Crystal & Symmetry & System & Functional & Remark & Result \\
\hline
clean Pd(111) & - & N atom (in C6H18N3Ti; bonded to 2 C and Ti, and to Pd of the surface; one of 2 alike) of the adsorbed product of the step Ti(NMe2)4 → Ti(NMe2)3* + NMe2*, coverage 0.95 per nm² & PBEsol ΔSCF on r2SCAN+rVV10 geometries & its lab check passed, but had no case like this; the product may have lower forms & N 1s BE (vs. EF, one-point calibration to experiment) 398.24 eV \\
CH3C(CH)NH2(ads) → CH3C(C)NH2(ads) + H(ads) on CoSi2(110) with mixed Co/Si termination & - & - & r2SCAN+rVV10//rev-vdW-DF2 & the same calculation in rev-vdW-DF2 missed its lab check & transition-state energy relative to the adsorbed reactant 1.56 eV \\
C_O with added H near the a-HfO2/a-InGa3Zn2O8 interface & - & 0.1 Å into the amorphous HfO2 from interface 1 & DFT-HSE06 & one site in one model; includes a wider rearrangement of the stack; the passivant doesn't stay bonded at the defect; not checked against measurements & passivation reaction energy referenced to H2 molecules, with the Fermi level at mid-gap of amorphous InGa3Zn2O8 (negative = exothermic) -1.26 eV \\
polar orthorhombic ZrO2 (space group Pca2_1) with 6.25% of the cations replaced by Ca and 12.5% by Nb & - & stress-free, one quasi-random Zr26Nb4Ca2O64 cell, uniform polarization reversal with oxygen crossing the cation planes, through Pbcm & r2SCAN+rVV10 & this method missed its lab check; real films switch at far lower fields & theoretical intrinsic coercivity from the steepest slope of the polarization-reversal path, forward 13.6 MV/cm; Ec (intrinsic, max. path slope, backward) 16.4 MV/cm \\
As2Se3 & C2/m, no. 12 & As-site Pb, on the 4i site with 3 Se neighbours at a mean 2.47 Å, in the growth that favours it most, with chemical potentials relative to the elements of -1.33 eV for Pb and -0.31 eV for As & r2SCAN+rVV10 with HSE06 band edges + a hydrogenic model with r2SCAN's band mass & not checked against measurements & E_f(q = 0, EF = E_VBM) 0.65 eV \\
Ga-Zn-O in the amorphous phase (Ga:Zn at. ratio 1:5) & - & O atom (bonded to 1 Ga and 3 Zn; 3.04 Å from the defect) at an O vacancy (charge 0; the missing O was bonded to 1 Ga and 3 Zn; nearest metals Ga at 1.4 Å, Zn at 1.7 Å, Zn at 2.0 Å, Zn at 2.3 Å and Zn at 3.4 Å) & DFT-r2SCAN & such values missed their lab check; a learned potential made the glass & ¹⁷O NMR quadrupolar coupling parameter C_Q 2.68 MHz; quadrupolar asymmetry 0.70 \\
protonolysis reaction Mo(NH2)Cl4(g) + NH3(g) → Mo(NH2)2Cl3(g) + HCl(g) & - & - & transition-state theory with Eckart tunneling on CCSD(T)//ωB97X-D3(BJ) & the same calculation in ωB97M-V missed its lab check on rates; its basis overbinds saddles with such heavy atoms, so the barrier is probably too low & log10 of the high-pressure-limit rate constant (cm³ molecule⁻¹ s⁻¹) at 100 °C -18.1; log10 of the high-pressure-limit rate constant (cm³ molecule⁻¹ s⁻¹) at 200 °C -17.2; log10 of the high-pressure-limit rate constant (cm³ molecule⁻¹ s⁻¹) at 300 °C -16.5; log10 of the high-pressure-limit rate constant (cm³ molecule⁻¹ s⁻¹) at 400 °C -16.1 \\
PH3 adsorbate on GaN(0001) with H atop three out of four surface Ga atoms & - & coverage 0.95 per nm², intact & rev-vdW-DF2//r2SCAN+rVV10 & not checked against measurements; the slab has an unscreened polarization field & adsorption energy E_ads (negative = exothermic) -1.15 eV \\
one-electron reduction of aqueous [Mn(NH3)5(H2O)]³⁺ to [Mn(NH3)5(H2O)]²⁺ & - & - & LC-ωPBE-D3(BJ)/SMD//B3LYP-D4 with no outer waters and a literature proton hydration energy & the same calculation in ωB97M-V/SMD missed its lab check; the method's mean absolute error on like measurements is 0.44 V & standard potential E° vs. SHE 0.98 V \\
self-supported h-BN sheet one atomic layer thick & - & one impact of a neutral 25 eV H atom, incident along the normal, on a line that passes 0.71 Å from B at the top and 0.73 Å from N at the top, slab at 0 K, depths below the host's highest atom, negative above it & r2SCAN molecular dynamics & one trajectory, not a mean & kinetic energy of the target slab 5.3 fs into the simulation 2.81 eV; kinetic energy of the target slab 6.4 fs into the simulation 3.22 eV; kinetic energy of the target slab 7.4 fs into the simulation 2.78 eV; kinetic energy of the target slab 8.4 fs into the simulation 2.21 eV; kinetic energy of the target slab 9.4 fs into the simulation 1.67 eV; kinetic energy of the target slab 49.6 fs into the simulation 2.11 eV \\
N dangling bond with three Ga back bonds close to the interface of Al2O3 on (0001) GaN & - & 1.0 Å into the GaN from interface 2, the N face, (000-1), of GaN against Al2O3, total charge 0, reaction: N-H + H′2 → N-H′ + HH′ & RPBE + transition-state theory with a kT/h prefactor & one path at one site in one model; not checked against measurements & log10 of the forward rate constant (s⁻¹) from the ZPE-corrected barrier at 125 °C -22.5; log10 of the forward rate constant (s⁻¹) from the ZPE-corrected barrier at 400 °C -7.8; log10 of the ZPE-corrected reverse rate constant in s⁻¹ at 125 °C -22.4; log10 of the ZPE-corrected reverse rate constant in s⁻¹ at 400 °C -7.8 \\
Nb_6 on Si(111):CH3, one CH3 per outermost Si atom & - & lowest form found, unreacted with the surface & DFT-PBEsol & the same calculation in r2SCAN+rVV10 missed its lab check; an atom lies within the surface; may include a change of the surface itself; includes the cost of raising sunken adatoms to the surface; rests on an intact structure that is metastable against reacting with the surface & Eb/n relative to isolated adatoms (positive = attractive) 0.58 eV; single-atom removal energy, referenced to an isolated adatom on the surface 1.77 eV \\
elementary step WF6* → WF5* + F* on the Si termination of tetragonal WSi2(112) at 6.4 nm⁻² Cl precoverage & - & 1.24 nm² cell & harmonic transition-state theory on optB88-vdW//rev-vdW-DF2 & the same calculation in rev-vdW-DF2 missed its lab check on clean surfaces' barriers; the surface itself rearranges; the layer has a lower arrangement that the search missed; may include a further rebuilding of the surface; may be too fast, as any rise to the separated fragments isn't counted & log10 of the forward rate coefficient in s⁻¹ at 200 °C 6.3; log10 of the forward rate coefficient in s⁻¹ at 300 °C 7.3; log10 of the forward rate coefficient in s⁻¹ at 400 °C 8.0 \\
amorphous SiOCN with 11% H (modelled as Si40O40N18C10H14) & - & reaction Si-O + HBr → Si-Br + H-O of one molecule with one Si-O bond, at one 1.63 Å bond picked for a low transition state, with the attacked Si bonded to 4 O, and the leaving O to 2 Si at an angle of 156° to the bond & r2SCAN on r2SCAN+rVV10 geometries & not checked against measurements; the glass is a bond-switching model & initial-state energy (molecule next to the bond) referenced to the free gas and the bare glass -0.28 eV \\
a single Mo adatom on one layer of pseudomorphic Ru on Pt(111) & - & - & transition-state theory on r2SCAN+rVV10 with PBEsol's prefactor & not checked against measurements; the program warned about an electronic state; the slab's magnetism may be an artefact; the added element's arrangement is assumed & surface-diffusion hop rate per path, lowest-barrier direction, 25 °C 540000 s⁻¹; surface-diffusion hop rate per path, lowest-barrier direction, 100 °C 1.2e+07 s⁻¹; surface-diffusion hop rate per path, lowest-barrier direction, 250 °C 4e+08 s⁻¹; surface-diffusion hop rate per path, lowest-barrier direction, 400 °C 2.8e+09 s⁻¹ \\
Ge & - & B–vacancy pair (V_Ge–B_Ge), net spin 0 μB at charge -1 and 1 μB at charge -2 & HISS & the spin is unsure; the pair isn't bound at some charges; such values missed their lab check & free-to-bound emission linewidth at 0 K (electron capture in charge state -1) 0.09 eV; PL band width W(0 K) for hole capture by the -2 state 0.06 eV \\
free sheet of graphene & - & one impact of a neutral 25 eV Ne atom, incident along the normal, aimed at a point 0.1 Å from the highest C atom, on a line that passes 0.10 Å from C at the top and 1.36 Å from C at the top, slab at 0 K & r2SCAN molecular dynamics & one trajectory, not a mean & maximum depth d_max of Ne below the topmost host atom (negative above it) -0.77 Å; minimum over time of the distance from the projectile to the nearest C atom 1.18 Å; highest single-atom carbon recoil energy in the target 8.37 eV \\
Ru(acac)2(CO)2* → Ru(acac)(CO)2* + acac* (acac = acetylacetonate) on Ru(0001) with a preadsorbed CO layer of 5.7 per nm² & - & 1.59 nm² cell, acac: acetylacetonate & harmonic transition-state theory on optB88-vdW//rev-vdW-DF2 & the same calculation in rev-vdW-DF2 missed its lab check on clean surfaces' barriers; a lower path may have been missed; DFT didn't follow the whole path; may be too fast, as any rise to the separated fragments isn't counted & log10 of the forward rate coefficient in s⁻¹ at 200 °C 3.4; log10 of the forward rate coefficient in s⁻¹ at 300 °C 5.2; log10 of the forward rate coefficient in s⁻¹ at 400 °C 6.5 \\
3C-SiC & - & Si-site Zn, 3C polytype, charge -1, spin 1/2, about C3v symmetry, nucleus: Zn with 4 C at 2.01 to 2.19 Å, part of the defect, 2.19 Å from the atom with the most spin & DFT-HSE06 & the isotropic part lacks core polarization & ⁶⁷Zn A-tensor principal value closest to zero -14.0 MHz; zinc-67 hyperfine interaction along the principal axis of intermediate coupling strength -48.2 MHz; principal component of A(⁶⁷Zn) with the largest absolute value -48.2 MHz \\
(101) surface of α-cristobalite SiO2 with 4.9 Q³ silanols per nm² & - & reaction O-Zr(C5H5)(NMe2)2* + H2 → O-ZrH(C5H5)(NMe2)* + HNMe2 (co-reactant's ligand exchange; following O-H* + ZrCp(NMe2)3 → O-Zr(C5H5)(NMe2)2* + HNMe2; the grafted Zr is bonded to one O of the surface), 1.63 nm² cell & r2SCAN+rVV10 & not checked against measurements; includes a rearrangement after desorption; other bonds change too & desorption energy of the gaseous byproduct -0.27 eV \\
tetragonal SrTiO3 & I4/mcm & Ag on Ti's site, charge -1, spin 1, about C1 symmetry & PBEsol on HSE06 geometries & some of the distortion may be the host's own & summed spin population Σρ(Ag) 0.76 electrons; summed spin population Σρ(O) 1.10 electrons; summed spin population Σρ(Sr) -0.02 electrons; summed spin population Σρ(Ti) 0.16 electrons \\
In-Ga-O in the amorphous phase (In:Ga at. ratio 1:1) & - & O atom (bonded to 2 In and 2 Ga at 1.91 to 2.20 Å), defect-free, quenched sample 6 & r2SCAN with semicore states & such values missed their lab check; a learned potential made the glass & ¹⁷O NMR quadrupolar coupling parameter C_Q 2.35 MHz \\
In-Ga-O in the amorphous phase (In:Ga at. ratio 1:2) & - & Ga atom (bonded to 5 O; 3.73 Å from the defect) at an O vacancy (charge +2; the missing O was bonded to 2 In and 1 Ga; nearest metals In at 1.6 Å, Ga at 2.6 Å, In at 2.6 Å, Ga at 3.1 Å and Ga at 3.6 Å) & LAK on r2SCAN geometries & such values missed their lab check; a learned potential made the glass; includes a lasting rearrangement of the glass & ⁷¹Ga quadrupolar coupling constant C_Q -9.5 MHz \\
interstitial H in amorphous In-Sn oxide (In:Sn = 1:1) & - & - & DD-PBE0 & a learned potential made the glass; not checked against measurements & standard deviation over sites of the (+1/-1) transition level (only hydride configurations counted for charge -1) 0.17 eV \\